DFT results

ordered In0.5Ga0.5Sb (space group P3m1), (2,2) superlattice
functional: WC
remark: doubtful: it includes the strain energy of another functional's geometry
formation energy: -0.07 eV/atom

zincblende AlP (space group F-43m)
functional: PBEsol+D3(BJ)
volume: 20.1 Å³/atom

cubic SrZrO3 (space group Pm-3m)
functional: HSE06
theoretical band gap: 4.83 eV

CuRh (space group R-3m), (1,1) superlattice
functional: rSCAN
theoretical band gap: 0.00 eV

Al2AsP (space group P-4m2), 2 + 2 superlattice
functional: GGA-PBE
volume: 22.2 Å³/atom

Bi2SeTe2, 2D slab, bilayer, parallel stacking, Te over Se
functional: HSE06@PBE
theoretical smallest direct gap: 1.151 eV

S2Sn, 2D slab, bilayer, 180° twist, S on top of Sn
functional: PBEsol+D3(BJ)
theoretical smallest direct gap: 1.662 eV

GeHfO4 (space group Cmmm)
functional: GGA-PBEsol
hole mass (harmonic mean over directions): 1.652 m_e

Al2Co2TiW (space group Imm2), (1,1) superlattice
functional: EAM (force field)
remark: doubtful: it relaxed to a cell whose proportions differ from the given one's by over 8%
shear modulus (Hill average): 48.21 GPa
Young's modulus (Hill average): 130.2 GPa
highest zone-centre vibration of the computed cell: 464.9 cm⁻¹

ZrSnS3Te (space group P1), 3 + 3 superlattice
functional: GGA-PBE
remark: doubtful
electron effective mass: 1.39 m_e

ordered Al0.5Ga0.5As (space group P3m1), (1,1) superlattice
functional: GFN1-xTB (tight binding)
volume: 22.8 Å³/atom

ordered ZnSe0.5S0.5 (space group P3m1), (4,4) superlattice
functional: GGA-PBEsol
volume: 20.8 Å³/atom